Simulation summary

| formula | symmetry | system | method | remark | result |
|---|---|---|---|---|---|
| amorphous Ga-Zn oxide (Ga:Zn = 1:1) | - | Zn atom (bonded to 4 O at 1.92 to 2.13 Å), defect-free, quenched sample 6 | HSE06 on r2SCAN geometries | such values missed their lab check; a learned potential made the glass | quadrupole coupling C_Q of ⁶⁷Zn 32.2 MHz |
| Si(001) surface covered with Si4O5N2 | - | Si dangling bond (backed by three Si, a model of the Pb1 centre) with Sb in place of the Si near the interface, at a depth of 1.1 Å in the Si from interface 2 | r2SCAN | one site in one model; shallow levels aren't counted | stable charge across the gap of Si 0.00 e |
| single Pt atom adsorbed on the Ru(0001) surface at a biaxial tensile strain of 3% | - | - | transition-state theory on PBEsol | not checked against measurements; the prefactor is assumed, and may be tenfold off | rate per path of hopping in the easiest direction (25 °C) 110000 s⁻¹; rate per path of hopping in the easiest direction (100 °C) 4.9e+06 s⁻¹; rate per path of hopping in the easiest direction (250 °C) 4.1e+08 s⁻¹; rate per path of hopping in the easiest direction (400 °C) 5.1e+09 s⁻¹ |
| parallel (P) GaSe-type AlS on HfS2, stacked AbC BccB from bottom to top | - | stacking sequence read from the bottom up, capital letters denote anions, lattice-matched by strain | LDA | not checked against measurements | energy relative to AbC AbbA stacking 17.94 meV per unit cell; interlayer spacing between the facing atomic planes 3.031 Å; electrostatic potential step (vacuum above minus below) 50.8 mV; interlayer shear mode of rigid layers 13.8 cm-1; interlayer breathing mode of rigid layers 36.6 cm-1 |
| amorphous In-Ga mixed oxide with a molar In-to-Ga ratio of 2:1 | - | O atom (bonded to 2 In and 2 Ga; 3.75 Å from the defect) at interstitial H (charge +1; as a hydroxyl; nearest metals In at 2.5 Å, In at 2.7 Å, Ga at 2.7 Å, In at 2.7 Å and In at 2.9 Å) | r2SCAN | not checked against measurements; a learned potential made the glass; without the cell's charged background, about 0.2 eV higher per unit of positive charge; with the core hole its sign may differ | initial-state O 1s binding-energy shift (relative to its element's mean in the defect-free film) -0.01 eV; initial-state O 1s binding-energy shift (relative to the same atom without the defect) 0.15 eV |
| ScSi | Cmcm | interstitial C next to a vacancy of Sc, in a hole beside the vacant site | RPBE | not checked against measurements; probably only metastable against splitting into two defects | formation energy relative to that of another arrangement of the same pair -0.08 eV; formation energy relative to that of C's most stable site (extreme Sc-rich limit, where a native defect costs no energy) 5.49 eV; formation energy relative to that of C's most stable site (extreme Si-rich limit, where a native defect costs no energy) 0.99 eV; formation energy relative to that of C's most stable site (chemical potentials midway between their two extremes) 2.62 eV |
| hydroxylated α-cristobalite SiO2(101) (single silanols, 4.9 OH/nm²) | - | reaction O-H* + SiMe4 → O-SiMe3* + CH4 (first ligand exchange), 1.63 nm² supercell | HSE06-D3(BJ)//r2SCAN+rVV10 | r2SCAN+rVV10 missed its lab check on barriers | activation barrier (from the adsorbed state) 1.91 eV; transition-state energy (relative to the separated reactants) 1.42 eV; reverse barrier (from the adsorbed products) 3.23 eV; overall barrier (largest rise from any state to a later one, desorption included) 1.91 eV |
| hexagonal La2O3 | P-3m1 | Al on La's site next to a vacancy of O, charge +1, spin 1/2, on the O site with 6 La at a mean 2.73 Å, about Cs symmetry, nucleus: La with 7 O at 2.32 to 2.73 Å, 7.43 Å from the atom with the most spin, mean of 2 alike | DD-PBE0 on HSE06 geometries | - | net spin on the atom (in its Voronoi cell) 0.001 electrons |
| diamond (carbon) | - | B(C)-C(i) pair, charge 0, spin 1/2, about Cs symmetry, nucleus: C with 4 C at 1.44 to 1.58 Å, 2.2 Å from the atom with the most spin, mean of 2 alike | HSE06 | - | isotropic ¹³C hyperfine coupling a 70.7 MHz; axial ¹³C hyperfine coupling b (A∥ = a + 2b) 6.28 MHz; net spin on the atom (in its Voronoi cell) 0.047 electrons; net s spin on the atom (in its PAW sphere) 0.010 electrons; net p spin on the atom (in its PAW sphere) 0.029 electrons |
| Nb_Ni in FM Ni(100) (site depth 5.2 Å) | - | - | RPBE on rescaled rev-vdW-DF2 geometries | the same calculation in rev-vdW-DF2 missed its lab check on pure metals | substitution energy (Nb taken from solid Nb, Ni returned to ferromagnetic solid Ni) -0.70 eV |
| β-Ga2O3 | C2/m | Hf on Ga's site next to interstitial O, charge 0, spin 1/2, on the Ga site with 6 O at a mean 2.00 Å, about C1 symmetry, nucleus: Ga with 6 O at 1.86 to 2.19 Å, 3.34 Å from the atom with the most spin | HSE06 | this charge is never the stable one; the isotropic part lacks core polarization | principal ⁶⁹Ga hyperfine value (smallest in size) -28.7 MHz; principal ⁶⁹Ga hyperfine value (middle in size) -31.3 MHz; principal ⁶⁹Ga hyperfine value (largest in size) -31.5 MHz |
| CaF2 | Fm-3m | Ni migration by the interstitial mechanism, path: the lowest for long-range travel, charge +2 | HSE06 | a rival form or path lies close; the supercell may bias an open shell's anisotropy; not checked against measurements | slope of the migration barrier with tensile biaxial strain in the (001) plane (minimum over orientations) -124 meV/%; slope of the migration barrier with tensile biaxial strain in the (001) plane (maximum over orientations) -46 meV/%; slope of the migration barrier with tensile strain under uniaxial stress along [110] (minimum over orientations) -116 meV/%; slope of the migration barrier with tensile strain under uniaxial stress along [110] (maximum over orientations) 53 meV/% |